Computed values

We ran PBEsol on HSE06 bands with spin–orbit coupling on hole carriers in InAl3Sb4 in P-43m, cubic and found that its density of states mass of all valleys at 300 K is 0.63 m_e, its effective density of states at 300 K is 1.2 ×10¹⁹ per cm³, its modelled Seebeck coefficient at 1e18 per cm3 at 300 K is 390 μV/K, its modelled highest power factor at 300 K is 24 μW/(cm K²), its electronic permittivity is 11.0 and its static permittivity is 12.5.
We ran PBEsol on HSE06 bands with spin–orbit coupling on holes in chalcopyrite CuGaS2 in I-42d and found that its density of states mass of all valleys at 300 K is 0.87 m_e, its effective density of states at 300 K is 2.0 ×10¹⁹ per cm³, its modelled Seebeck coefficient at 1e18 per cm3 at 300 K is 440 μV/K, its modelled highest power factor at 300 K is 12 μW/(cm K²), its electronic permittivity is 6.80 and its static permittivity is 9.2.
We ran PBEsol on HSE06 bands on electron transport in chalcopyrite cadmium germanium phosphide in I-42d, tetragonal and found that its density of states mass of all valleys at 300 K is 0.11 m_e, its effective density of states at 300 K is 0.096 ×10¹⁹ per cm³, its modelled Seebeck coefficient at 1e18 per cm3 at 300 K is -180 μV/K, its modelled highest power factor at 300 K is 17 μW/(cm K²), its electronic permittivity is 10.2 and its static permittivity is 12.6.
We ran PBEsol on HSE06 bands on electron transport in wurtzite magnesium selenide in P6_3mc, hexagonal and found that its density of states mass of all valleys at 300 K is 0.21 m_e, its effective density of states at 300 K is 0.24 ×10¹⁹ per cm³, its modelled Seebeck coefficient at 1e18 per cm3 at 300 K is -250 μV/K, its modelled highest power factor at 300 K is 3.5 μW/(cm K²), its electronic permittivity is 4.20 and its static permittivity is 6.8.